First-principles data

PBEsol predicts that polar orthorhombic (Pca21) Hf0.5Zr0.5O2 with Be on 3.12% of the cation sites and compensating vacancies on 1.56% of the O sites ((111) film at +2% biaxial strain, one quasi-random Zr16Hf15BeO63 cell, lowest unconstrained path found for polarization reversal in 32 formula units) (remark: not checked against measurements; the saddle is unconfirmed) has an activation barrier for ferroelectric switching of 21.0 meV per formula unit.

r²SCAN ΔSCF predicts that a Zr atom (bonded to 7 O at 2.05 to 2.34 Å; 3.5 Å from the defect's centre; 3.2 Å into the monoclinic ZrO2(010) from the electrode's outer plane) at Y on Zr's site (2.9 Å into the monoclinic ZrO2(010) from the electrode's outer plane) in a stack of TiN(001)/monoclinic ZrO<sub>2</sub>(010)/TiN(001) capacitor with excess oxygen (5.5 atoms/nm²) (remark: atoms' shifts narrowly missed their lab check; one small model of the interface; without the defect, a final state screened by an electron from the metal, up to 1 eV under the poorly screened one; a final state screened by an electron from the metal, up to 1 eV under the poorly screened one) has a XPS binding-energy shift of Zr 3d from the same atom's defect-free value of -0.03 eV.